DFT results

1. ScV in R-3m, rhombohedral: MACE-MPA-0 (machine-learned potential) volume 18.4 Å³/atom
2. Ge3C in P3m1, trigonal: GFN1-xTB (tight binding) lowest optical phonon at the zone centre (negative if imaginary) 60.07 cm⁻¹
3. LiNO3 in R-3c: mBJ theoretical band gap 5.03 eV
4. PbSnCl4 in R-3m, rhombohedral: GLLB-SC theoretical smallest direct gap 5.258 eV
5. Ni2Ge in P63/mmc, at 3 GPa: PBEsol density of states within about 0.2 eV of the Fermi level 0.598 states/eV per atom
6. VMoC2 in R-3m, rhombohedral, at 9 GPa: PBEsol density of states within about 0.2 eV of the Fermi level 0.534 states/eV per atom, mean Fermi velocity 5.303 10⁵ m/s
7. LaHO2 in P2_1/m, monoclinic: PBEsol mean electron effective mass 0.53 m_e
8. HfNbO4 in R-3m, rhombohedral: r2SCAN volume 10.5 Å³/atom